In2Mg3Ni2(0001) slab [R-3m], 13.9 Å film by hybrid DFT (HSE06) -> density of states within about 0.2 eV of the Fermi level 0.269 states/eV per atom
RuCuAl2 [Fm-3m] by BEEF-vdW -> density of states within about 0.2 eV of the Fermi level 0.404 states/eV per atom, mean Fermi velocity 6.823 10⁵ m/s
Pd4Ag3, (101) film, about 8 Å thick ({771} on the underlying cubic axes), with Zn for the outermost Ag by DFT (PBEsol) -> density of states within about 0.2 eV of the Fermi level 0.855 states/eV per atom
VRh3Ga2 [P4/mmm], (110) surface, 8.0 Å film by HSE12s -> density of states within about 0.2 eV of the Fermi level 0.448 states/eV per atom
As6LaY5(010) slab [C2/m], 6.2 Å film by DFT (PBEsol) -> density of states within about 0.2 eV of the Fermi level 0.525 states/eV per atom
Co4Ir3 [R3m] by BEEF-vdW -> density of states within about 0.2 eV of the Fermi level 1.216 states/eV per atom, spin polarisation near the Fermi level -28.91 %, largest spin moment on one atom 1.749 μB
LuNi(010) slab [Pnma], 8.0 Å film by DFT (LDA) -> density of states within about 0.2 eV of the Fermi level 0.728 states/eV per atom
Mo6Ta(100) slab [I4/mmm], 7.9 Å film by HISS -> density of states within about 0.2 eV of the Fermi level 0.735 states/eV per atom
CoNiPt2, (100) slab, about 9 Å thick ({110} on the underlying tetragonal axes), with Ru for the outermost Pt by DFT (r2SCAN) -> density of states within about 0.2 eV of the Fermi level 0.767 states/eV per atom, spin polarisation near the Fermi level -47.10 %, largest spin moment on one atom 2.313 μB
Au4RhY5(101) slab [P4/mmm], 10.3 Å film by vdW-DF (remark: doubtful) -> density of states within about 0.2 eV of the Fermi level 0.751 states/eV per atom
B2Ta(100) slab [I41/amd], 7.9 Å film by r²SCAN+rVV10 -> density of states within about 0.2 eV of the Fermi level 0.242 states/eV per atom
Sc5SnBi4 [I4/m] by DFT (r2SCAN) -> density of states within about 0.2 eV of the Fermi level 0.277 states/eV per atom